Computed values

Sn2Ir2Zn (space group P-3m1), neutral Ir-on-Zn antisite, cell size N_atoms = 30
functional: PBEsol
DOS within ~0.4 eV of EF: 0.461 states/eV per atom

HfTa2MoC3 (space group R3m)
functional: r2SCAN+SOC
DOS within ~0.4 eV of EF: 0.253 states/eV per atom

molybdenum mononitride (MoN) (space group P63/mmc)
functional: LDA
DOS within ~0.4 eV of EF: 0.419 states/eV per atom

AlMg5Ca6 (space group C2/m), Zn at the Mg position (site 1 of 3), 1-in-10 replacement
functional: HSE06
DOS within ~0.4 eV of EF: 0.573 states/eV per atom

AuNb7 (space group P4/mmm)
functional: r2SCAN
DOS within ~0.4 eV of EF: 0.847 states/eV per atom

SnCuAg2Se4 (space group I-4), Au at the Cu position, 1-in-4 replacement
functional: r2SCAN
DOS within ~0.4 eV of EF: 0.536 states/eV per atom

SnY4N2S (space group P-6m2), Te at the S position, 1-in-4 replacement
functional: PBEsol
DOS within ~0.4 eV of EF: 0.325 states/eV per atom

disilicon carbide (Si2C) (space group I-4m2), As at the Si position (next to 4 C), 1-in-20 replacement
functional: GFN1-xTB (tight binding)
DOS within ~0.4 eV of EF: 0.143 states/eV per atom

LaRh2P2 (space group P3221), neutral H interstitial, 30-atom cell
functional: PBEsol
DOS within ~0.4 eV of EF: 0.513 states/eV per atom

Ti3PtSi4 (space group Pm), neutral Ti vacancy (site 1 of 3), 32-atom cell
functional: HSE06
DOS within ~0.4 eV of EF: 0.388 states/eV per atom

Fe3MnB4 (space group Pmm2), Zn at the Fe position (site 3 of 3), 1-in-12 replacement
functional: HSE12
DOS within ~0.4 eV of EF: 0.209 states/eV per atom
spin polarization near the Fermi level: -13.87 %
total spin magnetic moment of the cell: 35.65 μ_B
maximum atom-resolved spin moment: 2.967 μ_B

GaIr3La2 (space group R-3m)
functional: BEEF-vdW
DOS within ~0.4 eV of EF: 0.554 states/eV per atom